## orthorhombic ordered GaP₀.₅As₀.₂₅Sb₀.₂₅ (Amm2, No. 38)
DFT (r2SCAN) results
ΔH_f: -0.4 eV/atom

## cubic SrZrO3 (Pm-3m)
WC results
remark: doubtful: it includes the strain energy of another functional's geometry
ΔH_f: -3.3 eV/atom
lab value: SrZrO3 (Pnma): formation enthalpy -3.6634 eV/atom (298 K)

## monoclinic Cr₂As₂O₇ (C2/m, No. 12)
PBE+U results
ΔH_f: -1.8 eV/atom

## monoclinic NiVNb₂O₈ (Cm, No. 8)
PBE+U results
ΔH_f: -2.6 eV/atom